## chalcopyrite AgInSe2 in I-42d, (110) surface, 8.6 Å film
PET-OMat-S+D3(BJ) (machine-learned potential) results
surface formation energy: 0.46 J m-2

## RhNi$_5$Cu$_6$ in P2/m, #10, (001) slab, 6.1 Å thick
SevenNet-l3i5 (machine-learned potential) results
surface formation energy: 1.51 J m-2

## SnGe$_4$SSe$_4$ in R3m, #160, (11-20) slab, 5.9 Å thick
GGA-PBEsol results
surface formation energy: 0.43 J m-2

## WMoGe$_2$Si$_2$ in Amm2, #38, (010) slab, 4.6 Å thick
HSE results
remark: doubtful: it includes the strain energy of another functional's geometry
surface formation energy: 2.18 J m-2

## Ca$_3$CrN$_3$ in Cmcm, #63, (001) slab, 5.0 Å thick
r²SCAN results
surface formation energy: 0.86 J m-2

## Hf$_2$Au$_3$ in P4/nmm, #129, (110) slab, 9.9 Å thick
HSE results
remark: doubtful: it includes the strain energy of another functional's geometry
surface formation energy: 1.45 J m-2

## AgCuZn$_2$ in I-4m2, #119, (100) slab, 7.4 Å thick
r²SCAN+SOC results
surface formation energy: 1.26 J m-2

## Ti$_2$Rh in I4/mmm, #139, (001) slab, 9.7 Å thick
HSEsol results
remark: doubtful: it includes the strain energy of another functional's geometry
surface formation energy: 3.23 J m-2

## Sr$_2$Ni$_4$GeSi in P-3m1, #164, (10-10) slab, 10.5 Å thick
GAM results
remark: doubtful: it includes the strain energy of another functional's geometry
surface formation energy: 1.21 J m-2

## SrSeO$_4$ in I4$_1$/a, #88, (001) slab, 9.1 Å thick
LDA results
remark: doubtful: it includes the strain energy of another functional's geometry
surface formation energy: 0.68 J m-2

## Ti$_2$WAl in P4/mmm, #123, (110) slab, 6.8 Å thick
PET-MAD-S 1.6 (machine-learned potential) results
surface formation energy: 2.38 J m-2

## Ir2AuSi2 in I4/mmm, (101) surface, 10.4 Å film
optB88-vdW results
remark: doubtful: it includes the strain energy of another functional's geometry
surface formation energy: 2.22 J m-2

## Nb$_2$GaN in P6$_3$/mmc, #194, (10-10) slab, 10.8 Å thick
PET-OMAD-S (machine-learned potential) results
surface formation energy: 2.36 J m-2

## CuMoO$_4$-III, (100) slab, 13.9 Å thick
r²SCAN results
remark: not the ground state
surface formation energy: 2.57 J m-2

## Cd$_3$SSe$_2$ in Cc, #9, (010) slab, 19.1 Å thick
HISS results
remark: doubtful: it includes the strain energy of another functional's geometry
surface formation energy: 0.41 J m-2

## Mg$_2$Rh in I4/mmm, #139, (110) slab, 4.5 Å thick
GGA-PBEsol results
surface formation energy: 1.40 J m-2

## Mn$_5$Co$_6$Si in Immm, #71, (001) slab, 5.9 Å thick
MACE-MPA-0 (machine-learned potential) results
surface formation energy: 2.05 J m-2

## CdZn$_2$SSe$_2$ in I-4m2, #119, (100) slab, 10.0 Å thick
BLYP results
remark: doubtful: it includes the strain energy of another functional's geometry
surface formation energy: 0.20 J m-2

## LaRhAl$_2$ in Cmcm, #63, (110) slab, 11.8 Å thick
MACE-MPA-0 (machine-learned potential) results
surface formation energy: 1.16 J m-2

## LaAgCu in C2/m, #12, (001) slab, 11.5 Å thick
r²SCAN results
surface formation energy: 0.95 J m-2

## Cs$_2$PuO$_2$Cl$_4$ in C2/m, #12, (001) slab, 11.8 Å thick
vdW-DF2 results
remark: doubtful: it includes the strain energy of another functional's geometry
surface formation energy: 0.14 J m-2

## Ti$_2$Nb$_5$Mo in I4/mmm, #139, (100) slab, 4.6 Å thick
HSE results
remark: doubtful: it includes the strain energy of another functional's geometry
surface formation energy: 2.19 J m-2

## Mg$_5$In$_2$Ga in I4/mmm, #139, (100) slab, 8.9 Å thick
PET-OMAD-S (machine-learned potential) results
surface formation energy: 0.61 J m-2

## Sc$_6$Ru$_5$Ge in Immm, #71, (001) slab, 13.5 Å thick
r²SCAN results
surface formation energy: 2.21 J m-2